Calculated properties

Calculations on Ba$_6$Mg$_5$Ag (space group Cmmm) with DFT (PBEsol) (remark: without LO-TO splitting) yield a highest optical phonon frequency at Γ of 164 cm-1.
Calculations on a neutral Pt monovacancy (13-fold site) in SrPt$_4$B (space group P6/mmm) (36-atom supercell, referenced to the pure elements) with r2SCAN+SOC yield an E$_f$ of 1.71 eV.
Calculations on LaCu$_2$Bi$_2$S$_2$O$_4$ (space group C2/m) with r2SCAN+D3(BJ) yield an a-axis lattice constant of 5.537 Å, a b of 5.537 Å and a c of 12.15 Å.
Calculations on Mn replacing Cr in TiCr$_2$ (space group Fd-3m) (1 out of 16) with r2SCAN meta-GGA yield an energy of substitution of -0.30 eV.
Calculations on Lu substituting for Y (5-fold site) in Y5Ir3 (space group Cc) (1 in 20) with rev-vdW-DF2 (remark: doubtful: it includes the strain energy of another functional's geometry) yield an energy of substitution of -0.09 eV.
With DFT (PBEsol), we obtain for a neutral W monovacancy in ScW$_2$Fe$_9$ (space group R-3m) (cell size N$_{atoms}$ = 36) (remark: doubtful: the average over energy may be far from the value at the Fermi level itself, and can even change the other way) a density of states within about 0.4 eV of the Fermi energy of 1.179 states/eV per atom.
Calculations on the (101) face of Ag$_3$Cu$_7$ (space group P4/mmm) (5.6 Å thick) with DFT-LDA yield a work function φ of 4.81 eV.
With r2SCAN meta-GGA, we obtain for the (100) surface of SrIr2As2 (space group I4/mmm) (8.1 Å film) a density of states within about 0.2 eV of the Fermi energy of 0.302 states/eV per atom.
With HSE06 hybrid DFT, we obtain for S substituting for Te (6-fold site) in K2Te3 (space group Pnma) (1 in 24) a calculated maximum bandgap in the neighbourhood of the Fermi energy of 1.173 eV and a calculated HOMO-LUMO energy gap ΔE$_{HL}$ of 1.173 eV.
With DFT-LDA, we obtain for W$_3$TaMo$_2$Al$_2$ (space group Pmm2) an atomic volume of 15.2 Å³/atom.
With optB88-vdW, we obtain for the (110) face of SrAuAg (space group Pnma) (4.0 Å thick) a density of states within about 0.2 eV of the Fermi energy of 0.236 states/eV per atom.
With r2SCAN meta-GGA, we obtain for Pt replacing Ag in Au$_5$Ag (space group P-6m2) (1 out of 4) (remark: doubtful) a density of states within about 0.4 eV of the Fermi energy of 0.325 states/eV per atom.